RPBE on r2SCAN geometries run on hexagonal vanadium nitride in P-6m2, dissolved Li, chemical-potential range limited by precipitation of the pure elements or by vacancies forming spontaneously, without other compounds as competing phases (remark: the same calculation in r2SCAN missed its lab check; this route is in doubt) finished: activation energy for V-vacancy-mediated diffusion at equilibrium under V-rich conditions, referenced to the most stable site = 5.68 eV, activation energy for V-vacancy-mediated diffusion at equilibrium under N-rich conditions, referenced to the most stable site = 3.74 eV